WMoSe$_3$Te (P3m1, trigonal), neutral missing W atom, 24 atoms/cell by r2SCAN+D3(BJ) (remark: doubtful: the moment doesn't fit the electron count, so bands are partly filled on this k-mesh) -> calculated occupied-unoccupied gap 0.000 eV
MnFePtGa (F$\bar{4}$3m, cubic) by GGA-PBE -> E$_f$ -0.25 eV per atom
Mg$_4$PbP$_2$As$_2$ (P4/mmm, tetragonal), neutral Mg antisite on the Pb site, vs. pure elements, 36 atoms/cell by r²SCAN -> defect formation enthalpy ΔH$_f$ -0.38 eV
CdHgZnTe$_3$ (Imm2, orthorhombic) by PET-OMat-S (machine-learned potential) -> bulk modulus B$_0$ 36 GPa
Fe (Fm-3m), (111) surface, 9.8 Å film by GGA-PBEsol (remark: doubtful) -> work function Φ 5.32 eV [observed: Fe (bcc, Im-3m): work function 4.81 eV (single crystal, (111) face, photoemission)]
α-GaGeTe by PBE+D3(BJ) -> calculated E$_{gap}$ 0.00 eV
HfSiC$_2$ (P3m1, trigonal), neutral missing C atom (next to 1 Hf and 3 Si), vs. pure elements, 32 atoms/cell by PET-OMAD-S (machine-learned potential) -> defect formation enthalpy ΔH$_f$ 0.98 eV
Nb2AsP (Imm2), (010) surface, 5.1 Å film by r²SCAN -> DOS near E$_F$ (about ±0.2 eV) 0.783 states/eV per atom
RuAl (P4/mmm, tetragonal), Al-site Ga, biaxial ε$_∥$ = +3% on (001), 6.25% Ga by DFT-LDA -> DOS near E$_F$ (about ±0.4 eV) 0.755 states/eV per atom
ordered Sc$_{0.875}$Al$_{0.125}$N (Cmmm, orthorhombic), neutral missing Sc atom (site 2 of 3), 32 atoms/cell by DFT-LDA -> mean radial displacement of the defect's first coordination shell (positive outward) 0.126 Å, maximum displacement of a host atom from its unrelaxed position 0.195 Å
Ga4Te3Se (P3m1), neutral Se-on-Ga antisite (site 4 of 4), under +2.25% of biaxial strain in the (0001) plane, 32-atom cell by PBE+D3(BJ) -> mean radial displacement of the defect's first coordination shell (positive outward) 0.203 Å, maximum displacement of a host atom from its unrelaxed position 0.986 Å
ordered Cd$_{0.5}$Hg$_{0.5}$Te (P3m1, trigonal), (11$\bar{2}$0)-oriented surface, 4.6 Å thick film by GGA-PBEsol -> specific surface energy 0.18 J m⁻²
Na6B2Se5S (P1) by r²SCAN -> V/N 23.0 Å3/atom
Co$_2$Pd (I4/mmm, tetragonal), (110)-oriented surface, 9.2 Å thick film by GGA-PBEsol -> DOS near E$_F$ (about ±0.2 eV) 1.042 states/eV per atom, spin polarization near E$_F$ -67.76 %, maximum site-projected spin moment 1.907 μ_B
HfSnO4 (F-43m) by GGA-PBE -> calculated largest gap near E$_F$ 3.671 eV, calculated occupied-unoccupied gap 3.671 eV
ZrN (Cmcm), under -1.5% of biaxial strain in the (11-20) plane by rev-vdW-DF2 -> DOS near E$_F$ (about ±0.4 eV) 0.250 states/eV per atom
Cd$_3$HgZnTe$_5$ (R3m, rhombohedral), (11$\bar{2}$0)-oriented surface, 4.6 Å thick film by PET-OMAD-S (machine-learned potential) -> specific surface energy 0.21 J m⁻²
SiO$_2$ (I$\bar{4}$, tetragonal), neutral missing O atom (site 1 of 2), O-rich case, periodic cell with 36 atoms by GGA-PBE (remark: doubtful: it includes the strain energy of another functional's geometry) -> defect formation enthalpy ΔH$_f$ 5.07 eV
3C-BaRuO$_3$ by GGA-PBE -> DOS near E$_F$ (about ±0.4 eV) 0.631 states/eV per atom, spin polarization near E$_F$ -0.61 %, maximum site-projected spin moment 0.949 μ_B
ordered W$_{0.5}$Mo$_{0.5}$Si$_2$, thin film exposing the (100) face, film thickness ca. 8 Å, Miller indices {001} in the underlying tetragonal lattice, Ge substitution at the outermost Si positions by GGA-PBE -> average nearest-neighbor distance 2.623 Å, vertical height h between the lowest and highest atoms 6.785 Å, distance from a substituted site to the nearest host atom in the film 2.705 Å
A15 Nb$_3$Al (Pm$\bar{3}$n, cubic), Al-site Mg, 12.5% Mg doping by SCAN -> DOS near E$_F$ (about ±0.4 eV) 1.216 states/eV per atom
Hf$_2$GeSiO$_8$ (I$\bar{4}$m2, tetragonal), neutral O self-interstitial, 48 atoms/cell by HSE06@PBE -> calculated largest gap near E$_F$ 6.508 eV, calculated occupied-unoccupied gap 6.508 eV
Li$_2$O (Fm$\bar{3}$m, cubic), (111)-oriented surface, 15.9 Å thick film by PBE+D3(BJ) -> specific surface energy 1.05 J m⁻²
LaGeSi (F222) by GGA-PBEsol -> DOS near E$_F$ (about ±0.4 eV) 0.469 states/eV per atom
PaBr4 (I41/amd) by GGA-PBEsol -> net spin moment 0.20 μB/atom
Hf2ZrTiO8 (I-42m), neutral O vacancy (4-fold site), 24-atom cell by GGA-PBE -> maximum displacement of a host atom from its unrelaxed position 0.185 Å
Si2CGe (P3m1), (11-20) surface, 6.9 Å film by GGA-PBE -> CBM depth below vacuum 4.43 eV
Al$_2$O$_3$ (Pbcn, orthorhombic), (100)-oriented surface, 10.6 Å thick film by DFT-LDA -> CBM depth below vacuum 2.44 eV [observed: Al2O3 (phase not stated): electron affinity 1.92 eV]
Nb$_4$CoP (P4/mcc, tetragonal), neutral missing P atom, 24 atoms/cell by r²SCAN -> DOS near E$_F$ (about ±0.4 eV) 0.928 states/eV per atom
VW2SiGe5 (Cm) by GGA-PBEsol -> E$_f$ -0.16 eV per atom
ordered WS$_{1.5}$Se$_{0.5}$ (Pm, monoclinic), two-dimensional structure, 2L by HSE06@PBE (remark: doubtful) -> CBM depth below vacuum 3.33 eV
In$_3$AlGaP$_5$ (Cm, monoclinic), (010)-oriented surface, 8.1 Å thick film by GGA-PBEsol -> CBM depth below vacuum 4.14 eV